| Formula | Space group | Case | Theory | Remark | Isotropic ²⁷Al hyperfine coupling a [MHz] | Axial ²⁷Al hyperfine coupling b (A∥ = a + 2b) [MHz] |
|---|---|---|---|---|---|---|
| α-Al2O3 | R-3c | Ca on Al's site, charge 0, spin 1/2, about C1 symmetry, nucleus: Al with 6 O at 1.84 to 2.00 Å, 1.87 Å from the atom with the most spin | r2SCAN on HSE06 geometries | the isotropic part lacks core polarization | -11.9 | 0.82 |